Within BEEF-vdW, Mg2Ga2S5 in P-3m1 is found to have an atomic volume of 21.2 Å³ per atom.